Computed values

compound  space group  method  result
B1 Ge1 Mn1 O5  P2_1/m  r2SCAN+U  density 4.76 g/cm³; energy above competing phases 64 meV/atom
Hf1 O5 Pd2  P2/m  DFT-r2SCAN  density 8.29 g/cm³; energy above competing phases 97 meV/atom; cohesive energy 5.24 eV/atom
Mg1 Te3 Zr1  R-3  r2SCAN+rVV10  density 5.52 g/cm³; energy above competing phases 79 meV/atom; cohesive energy 4.03 eV/atom
Cu3 Ga1 Mn2  P-3m1  DFT-r2SCAN  density 7.85 g/cm³; energy above competing phases 82 meV/atom; cohesive energy 3.59 eV/atom; states at Fermi level 0.41 per eV per atom
Mn1 O6 S1 Sr1  P-1  r2SCAN+U  density 4.32 g/cm³; energy above competing phases 75 meV/atom
Au1 Ca4 Sb3  P2_1/c  DFT-r2SCAN  density 4.60 g/cm³; energy above competing phases 60 meV/atom; cohesive energy 3.48 eV/atom
FeRuO4  Cmmm  DFT-r2SCAN  density 5.91 g/cm³; energy above competing phases -11 meV/atom; cohesive energy 5.06 eV/atom
MgPdTe  P-43m  r2SCAN+rVV10  density 6.94 g/cm³; energy above competing phases 67 meV/atom; cohesive energy 3.62 eV/atom; states at Fermi level 0.04 per eV per atom
CBi  P21/c  r2SCAN+rVV10  density 8.38 g/cm³; energy above competing phases 31 meV/atom; cohesive energy 5.10 eV/atom; states at Fermi level 0.08 per eV per atom
Ru2WO6  P21/c  r2SCAN+U  density 8.09 g/cm³; energy above competing phases 33 meV/atom
Te1 Ti1  P6_3/mmc  r2SCAN+rVV10  density 6.42 g/cm³; cohesive energy 4.49 eV/atom; states at Fermi level 0.415 per eV per atom
Fe2 Li5 Mn3 N5  Pmn2_1  DFT (LDA)  density 4.69 g/cm³; energy above competing phases 6 meV/atom; states at Fermi level 0.43 per eV per atom
Ir1 Si1 V1  Pnma  r2SCAN+rVV10  density 10.78 g/cm³; cohesive energy 6.57 eV/atom; states at Fermi level 0.073 per eV per atom
Bi1 Ge1 S4  P-3  r2SCAN+rVV10  density 4.84 g/cm³; energy above competing phases 84 meV/atom; cohesive energy 3.46 eV/atom
Ge2 S6 Te1  C2  r2SCAN+rVV10  density 3.20 g/cm³; energy above competing phases 36 meV/atom; cohesive energy 3.46 eV/atom
Li6 Mn2 N2 O1 S1  P4mm  DFT-r2SCAN  density 2.93 g/cm³; energy above competing phases 98 meV/atom; cohesive energy 3.68 eV/atom